Computed values

compound; symmetry; theory; result
MgCd2HgTe4; No. 8; GLLB-SC; effective mass of electrons 0.10 m_e
NiBrI; No. 160; DFT-LDA; magnetic moment 0.00 μB per atom
BaSrMg4P4; P-3m1; PET-MAD-S 1.6 (machine-learned potential); "modulus of rigidity (Hill average) 42.17 GPa; Young's modulus E in the Hill approximation 99.70 GPa; C11 106.1 GPa; C12 26.61 GPa; C13 25.45 GPa; C33 103.1 GPa"
MnPtNi2; No. 10; DFT (PBE); volume 12.9 A^3/atom